PBEsol ΔSCF on r2SCAN+rVV10 geometries run on fluorinated monoclinic HfO2(-111), with 18.3 F per nm², C atom (bonded to 2 C and F; one of 2 alike) of intact adsorbed hexafluorobutadiene, coverage 0.76 per nm² (remark: its lab check passed, but had no case like this; the surface is metastable, as it has a lower form) finished: EB(C 1s) (adsorbate-free surface E_vac = 0, calibrated to one experimental line) = 293.50 eV
DD-r2SCAN run on diamond cubic elemental silicon [Fd3̄m, cubic], Se_Si-Sn_Si, in its lowest form at each charge finished: relaxation volume (charge state +2, electron reservoir at the VBM) = 16.8 Å3, relaxation volume of the defect with charge +2, electron chemical potential at the CBM = 11.4 Å3, gradient of formation energy against tensile biaxial strain, (001) plane, charge +2, p-type limit (EF at VBM) = -132 meV/%, rate of change of the formation energy with uniaxial-stress tensile strain along [110], q = +2, Fermi energy at the valence band edge, lowest value over orientations = -65 meV/%, max ∂E_form/∂ε for [110] uniaxial stress, tension positive, maximum taken over orientations, charge state q = +2, εF = VBM = -58 meV/%
LAK on r2SCAN geometries run on amorphous Ga-Zn oxide (Ga:Zn = 1:2), Ga atom (bonded to 4 O; 3.77 Å from the defect) at interstitial H (charge +1; as a hydroxyl; nearest metals Zn at 2.4 Å, Zn at 2.5 Å, Zn at 2.6 Å, Zn at 3.2 Å and Zn at 3.2 Å) (remark: such values missed their lab check; a learned potential made the glass) finished: ⁷¹Ga QCC (C_Q) = -12.7 MHz
rev-vdW-DF2 run on SiH₃SiH₂ adsorbed on the N(CH₃)₂-precovered Si-terminated TaSi₂(101̄2) surface (3.9 N(CH₃)₂/nm²), 1.53 nm² cell (remark: the surface itself rearranges; an adsorbed state may be short-lived) finished: shortest bond between an Si atom of the adsorbate and an Si atom of the surface = 2.51 angstrom, shortest interfacial Si–Ta bond, adsorbate Si to surface Ta = 2.61 angstrom, shortest interfacial H–Ta bond, adsorbate H to surface Ta = 1.88 angstrom, d_max(Si-H) within the adsorbate = 1.70 angstrom, d(Si–Si) in the adsorbate = 2.36 angstrom
HSE06 on r2SCAN geometries run on InGaZnO₄ (amorphous), O vacancy holding one H (charge 0; as H on metal; the missing O was bonded to 1 Ga and 2 Zn; nearest metals Zn at 1.8 Å, Ga at 1.9 Å, Zn at 2.0 Å, Zn at 2.7 Å and Zn at 3.3 Å) (remark: not checked against measurements; a learned potential made the glass; it may ionize in a larger cell; this form is never the stable one in HSE06) finished: overall ESR hyperfine broadening from In, Ga and H nuclei (standard deviation σ) = 102.1 mT, standard deviation of the full EPR spectrum due to In, Ga and H hyperfine splittings excluding the largest-contributing nucleus = 6.5 mT, spin participation number divided by the number of atoms in the cell (N ≈ 170) = 0.031
HSE06 run on wurtzite aluminium nitride, B_Al-Nᵢ, charge +1, spin 1, about Cs symmetry, nucleus: N with 4 Al at 1.84 to 1.87 Å, 2.64 Å from the atom with the most spin (remark: the ground state is unsure) finished: ¹⁴N Fermi contact hyperfine constant = 3.13 MHz, ¹⁴N anisotropic hyperfine constant b (A∥ = a + 2b) = 1.16 MHz, quadrupolar coupling constant CQ for nitrogen-14 = -0.41 MHz, EFG asymmetry (Vxx − Vyy)/Vzz = 0.76, Voronoi spin population of the atom = 0.042 electrons, net s-electron spin within the atom's projector augmented-wave sphere = 0.003 electrons
r2SCAN+rVV10 run on alpha-cristobalite SiO₂ (101) surface carrying 4.9 × 10¹⁴ single silanols/cm², gain peak (mostly the O-H stretch of weakly hydrogen-bonded OH bonded to Si; the 2nd highest in wavenumber of 3 such) in the infrared difference spectrum (after less before, reacting groups only, field normal to the surface, 20 cm-1 line width) of the step Hf-O-H* + ZrCl4 → Hf-O-ZrCl3* + HCl (earlier: HfCl4 binds at O-H and loses Cl as HCl, then H2O replaces the grafted group's Cl with OH, releasing HCl (three times)), 1.6 nm² cell (remark: such values missed their lab check in r2SCAN+rVV10; the product may have lower forms) finished: harmonic normal-mode frequency = 3695 cm⁻¹
r²SCAN run on titanium disilicide (TiSi₂) [Cmcm, orthorhombic], freestanding (010) thin film (t = 4.28 nm), 31 atomic layers, both faces Si-terminated and cut 1.99 Å above the next Ti layer, 300 K, current along [100] (remark: not checked against measurements) finished: Sharvin conductance per unit width = 20.6 G₀/nm, ballistic electrical conductance divided by cross-section area = 0.372 ×10¹⁵ S/m², Sharvin conductance per unit area relative to the bulk value = 1.03, (σ/τ)/(σ/τ)_bulk at equal constant τ = 0.951
HSE06 run on zircon-type hafnium(IV) silicate, point defect La_Hf, charge 0, spin 1/2, about C1 symmetry, nucleus: O with 1 Si at 1.65 Å and 1 Hf at 2.09 Å, with the most spin (remark: the defect's images may have set the spin's place) finished: p contribution to the site's PAW-sphere spin magnetisation = 0.478 electrons
HSE06 on r2SCAN geometries run on a-InGaO (In:Ga = 2:1), In atom (bonded to 5 O; 3.82 Å from the defect) at interstitial H (charge -1; as H on metal; nearest metals In at 2.0 Å, In at 2.0 Å, Ga at 3.0 Å, Ga at 3.2 Å and In at 3.5 Å) (remark: such values missed their lab check, which had only other elements; a learned potential made the glass; usually not the lowest form at this charge; includes a lasting rearrangement of the glass) finished: ¹¹⁵In quadrupole coupling C_Q (eQV_zz/h) = -139 MHz
dielectric-dependent r2SCAN hybrid on r2SCAN geometries run on boron nitride (BN) [F4̄3m, cubic], Ti_B at the perfect screw dislocation, Burgers vector 1/2⟨110⟩, line along ⟨110⟩, lowest core structure found, one defect per 10.2 Å of line (remark: the same calculation in r2SCAN missed its lab check in Si) finished: defect–dislocation binding energy for q = +1, positive for attraction = 2.36 eV
ωB97M-V//ωB97X-D3(BJ) run on BH(NiPr₂) + H⁻ channel of DEA to gaseous BH₂(NiPr₂) (remark: not checked against measurements) finished: 0 K thermochemical limit for the reaction = 3.79 eV